1. SrGa2O4 (Fd-3m), on the lattice of SrSc2O4: DFT (PBEsol) lowest optical phonon at the zone centre (negative if imaginary) -72.70 cm⁻¹, mean electronic relative permittivity 4.415, long-wavelength refractive index (mean over directions) 2.101, birefringence (extraordinary less ordinary index) 0.000
2. MgHg4SeTe4 (Imm2), at 4 GPa: LC-ωPBE volume 29.8 Å³/atom